First-principles data

| compound | symmetry | case | method | result |
|---|---|---|---|---|
| Cd7SSe2Te4 | Cm | -0.8% biaxial strain in the (001) plane | Stillinger-Weber (force field) | energy relative to the unstrained structure 0.978 meV/atom; average in-plane normal stress (+ tensile, − compressive) -0.632 GPa |
| BGaPSb | P3m1 | (10-10) biaxial strain, ε = +0.8% | PET-MAD-S 1.6 (machine-learned potential) | energy relative to the unstrained structure 1.701 meV/atom; average in-plane normal stress (+ tensile, − compressive) 1.702 GPa |
| GeHfN4Sn2 | Cm | shear strain of +1.2% between the [100] and [010] directions | PET-OMat-S (machine-learned potential) | energy relative to the unstrained structure 0.279 meV/atom; shearing stress 0.478 GPa |
| CaINNa2 | P4/mmm | +3% [100] uniaxial strain, lateral dimensions fixed | DFT-PBE | energy relative to the unstrained structure 2.959 meV/atom; tension-positive uniaxial stress 1.297 GPa |
| half-Heusler LiMgP | - | +0.5% uniaxial strain parallel to [110] | DFT (LDA) | energy relative to the unstrained structure 0.134 meV/atom; tension-positive uniaxial stress 0.541 GPa |
| Cd2Hg3S3Te3Zn | Cm | (001) biaxial strain, ε = -1% | PET-OMat-S (machine-learned potential) | energy relative to the unstrained structure 1.491 meV/atom; average in-plane normal stress (+ tensile, − compressive) -0.801 GPa |
| Li4OS3Zr | Cmc2_1 | +1.6% [100] uniaxial strain, lateral dimensions fixed | PET-MAD-S 1.6 (machine-learned potential) | energy relative to the unstrained structure 0.960 meV/atom; tension-positive uniaxial stress 1.081 GPa |
| rubidium tetrachloroplatinate | P4/mmm | +3% uniaxial strain parallel to [110] | DFT-PBEsol | energy relative to the unstrained structure 1.731 meV/atom; tension-positive uniaxial stress 0.553 GPa |
| GeSb2SeTe3 | - | sheet, -0.5% uniaxial strain along a shortest lattice vector | CHGNet 0.3.0 (machine-learned potential) | energy relative to the unstrained structure 0.022 meV/atom; 2D uniaxial stress σ (positive in tension) -0.066 N/m |
| L12 trinickel aluminide | - | +2.4% uniaxial strain parallel to [001] | MEAM (force field) | energy relative to the unstrained structure 3.160 meV/atom; tension-positive uniaxial stress 3.764 GPa |
| ordered Na0.75Li0.25S | P3m1 | (0001) biaxial strain, ε = -1% | DFT (LDA) | energy relative to the unstrained structure 1.389 meV/atom; average in-plane normal stress (+ tensile, − compressive) -0.949 GPa |
| InAl2As2Sb | Imm2 | +0.8% uniaxial strain along [010] | DFT-PBEsol | energy relative to the unstrained structure 0.435 meV/atom; tension-positive uniaxial stress 0.704 GPa |